According to r²SCAN+rVV10, AlAsNP [P3m1] has a mean electron effective mass of 0.46 electron masses.
According to rigid-ion Morse (force field), ZnCr₂O₄ (zinc chromium oxide) [Fd3̄m, #227] (under biaxial strain of -1.2% in the (001) plane) (remark: not the ground state) has a lowest optical phonon at the zone centre (negative if imaginary) of 156.5 cm⁻¹.
According to PBE+U, Ba5Nb4MnO15 [R-3m] has a calculated gap between filled and empty bands at the mesh's k-points, which can be wider than the band gap (0 if under 0.1 eV) of 0.00 eV.
According to PBE, FeMoAs₂ (iron molybdenum arsenide) [Pmn2₁, #31] (under biaxial strain of -3% in the (100) plane) has a net magnetic moment of 0.50 μB per atom.
At the PBE level, Ti6NbN7 [R-3m] (-1.5% uniaxial strain along [0001]) shows a lattice constant a of 3.028 Å, a lattice constant c of 51.25 Å, a density of 5.852 g/cm³, a mean distance to the nearest neighbour of 2.124 Å, a shortest distance from Ti to its first shell of neighbours of 2.109 Å and a longest distance from Ti to its first shell of neighbours of 2.127 Å.
At the r²SCAN level, In2NSb [Pmn21] shows a lattice constant a of 3.428 Å, a lattice constant b of 8.828 Å, a lattice constant c of 5.953 Å, a density of 6.735 g/cm³ and a mean distance to the nearest neighbour of 2.355 Å.
According to PET-OMat-S (machine-learned potential), Ga₂AlSb₃ (gallium aluminum antimonide) [Pm, #6] (+1% [001] uniaxial strain) has a volume of 30.3 Å³ per atom.
At the PBEsol level, Li2Ge2O5 [Ccc2] shows a volume of 12.6 Å³ per atom.